## V2Pt3Pd [Cmmm], (100) surface, 7.7 Å film
GGA-PBEsol results
surface energy σ: 2.50 J m⁻²

## CaPt4Ge2 [P42/mnm], neutral H interstitial, 28-atom cell, from the pure elements
rev-vdW-DF2 results
remark: doubtful: it includes the strain energy of another functional's geometry
formation energy: 0.55 eV

## Al3TmB4O12 [No. 155]
HISS results
theoretical occupied-unoccupied gap: 5.729 eV
largest on-site spin moment: 1.984 μ_B

## BaSrCl4 [R-3m], (11-20) surface, 5.0 Å film
HSE06 results
electron affinity: 1.40 eV

## Ga2NAs [No. 6], substitutional C impurity at the N site (site 3 of 3), 1 out of 6
SevenNet-0 (machine-learned potential) results
remark: doubtful: the reference from which the result counts may be unsound
substitutional energy: 1.38 eV

## MnS [No. 36]
GGA-PBEsol results
largest on-site spin moment: 3.803 μ_B
experiment: MnS (α, Fm-3m): ordered moment 5 μB (for Mn, low temperature, neutron diffraction)

## (100)-oriented RbCl3 surface [No. 2], film 11.0 angstroms in thickness
EV93 results
ionisation energy: 6.65 eV

## Mn6Nb4SiGe [No. 164]
r²SCAN results
density: 8.064 g/cm^3
average nearest-neighbor distance ⟨dNN⟩: 2.553 angstrom
a-axis length: 4.895 angstrom
c lattice constant: 7.959 angstrom
Ge–neighbour distance averaged over the 6 closest atoms: 2.481 angstrom
Si–neighbour distance averaged over the 6 closest atoms: 2.439 angstrom